Calculated properties

Q: What does HSE06 give for SnGeO3 [R-3, No. 148]?
A: The calculated electronic band gap is 2.81 eV.

Task: estimate the HSE06 result for Ga4GeS4 [Cc, No. 9].
Answer: calculated electronic band gap 2.87 eV

Task: estimate the HSE06 result for Pb2P2Se6 [R-3].
Answer: calculated electronic band gap 1.95 eV
Experimentally, Pb2P2Se6 (monoclinic, P21/c) has a band gap of 1.88 eV (indirect).

Task: estimate the r²SCAN+rVV10 result for Sc(SCN)S [Pmmn].
Answer: calculated electronic band gap 1.65 eV

Task: estimate the r²SCAN+rVV10 result for Nb6RhPd [Pm-3, No. 200].
Answer: calculated electronic band gap 0.00 eV

Q: What does HSE06 give for BeSnF4 [C2, No. 5]?
A: The calculated electronic band gap is 5.57 eV.

Task: estimate the r²SCAN+rVV10 result for CdIn4I2Br4 [P4/mnc, No. 128].
Answer: calculated electronic band gap 1.57 eV

Task: estimate the HSE06 result for RbBF4 [F-43m].
Answer: calculated electronic band gap 9.50 eV

Task: estimate the r²SCAN result for Pd2GaAl [P4/mmm, No. 123].
Answer: calculated electronic band gap 0.00 eV

Q: What does HSE06 give for ThTiBr8 [P-43m]?
A: The calculated electronic band gap is 3.74 eV.

Task: estimate the r²SCAN result for AcGaAlH [P3m1, No. 156].
Answer: calculated electronic band gap 0.12 eV

Task: estimate the HSE06 result for TlCuO [Cmcm, No. 63].
Answer: calculated electronic band gap 1.24 eV

Q: What does HSE06 give for hexagonal Li3Sb [P6_3/mmc, No. 194]?
A: The calculated electronic band gap is 0.95 eV.
In the lab, it shows a band gap of 1.0 eV (α, Na3As type, thermal gap, approximate).

Q: What does HSE06 give for KInBr4 [Pnna, No. 52]?
A: The calculated electronic band gap is 4.10 eV.

Q: What does GW (G0W0 from r²SCAN) give for K2HgTe2 [Ibam]?
A: The calculated electronic band gap is 2.35 eV.

Q: What does r²SCAN+rVV10 give for NaCaIn2Se4 [I-4m2, No. 119]?
A: The calculated electronic band gap is 0.00 eV.

Q: What does HSE06 give for LuTiO3I [C2/m, No. 12]?
A: The calculated electronic band gap is 2.83 eV.

Q: What does HSE06 give for GaAsH2Cl2 [Imm2, No. 44]?
A: The calculated electronic band gap is 3.84 eV.

Task: estimate the r²SCAN result for Yb3AlC [Pm-3m].
Answer: calculated electronic band gap 0.00 eV

Task: estimate the r²SCAN result for CsCl-type LuHg [Pm-3m, No. 221].
Answer: calculated electronic band gap 0.00 eV

Q: What does HSE06 give for KBr3 [Pnnm, No. 58]?
A: The calculated electronic band gap is 3.25 eV.

Q: What does HSE06 give for KMn4As3 [P4/mmm, No. 123]?
A: The calculated electronic band gap is 1.17 eV.

Task: estimate the r²SCAN+rVV10 result for Ba2NF [I4_1/amd, No. 141].
Answer: calculated electronic band gap 0.43 eV

Task: estimate the HSE06 result for MgGa2Br8 [P-3m1].
Answer: calculated electronic band gap 3.25 eV